First-principles data

CdI2-type VBr2 (P-3m1) by r2SCAN+D3(BJ) (remark: not the ground state) -> net magnetic moment μ 1.00 μB/atom
intermetallic Ni$_7$Li$_4$Cu (Pm, No. 6) by GGA-PBEsol -> net magnetic moment μ 0.18 μB/atom
YFe$_2$BSi (I4mm, No. 107), (100) facet, 5.6 Å thick film by HSE -> net magnetic moment μ 0.89 μB/atom
intermetallic Hf$_3$Mn$_2$Pd (P4/mmm, No. 123), (110) facet, 6.7 Å thick film by HSEsol -> net magnetic moment μ 0.74 μB/atom
barium calcium ruthenium oxide BaCaRu$_3$O$_{10}$ (Cm, No. 8) by GGA-PBEsol -> net magnetic moment μ 0.04 μB/atom
Cr$_2$Te$_2$BrI (Pmm2, No. 25), atomically thin sheet, number of layers: 1 by r2SCAN+rVV10 -> net magnetic moment μ 1.02 μB/atom
intermetallic Mn$_2$CoSn (F$\bar{4}$3m, No. 216), (110) facet, 6.3 Å thick film by GGA-PBEsol (remark: doubtful: the cells may be in different spin or electronic states, so their differences needn't come from the stated change) -> net magnetic moment μ 1.90 μB/atom
Ru3Ir2Co (P-3m1), (10-10) surface, 4.6 Å film by r²SCAN -> net magnetic moment μ 0.64 μB/atom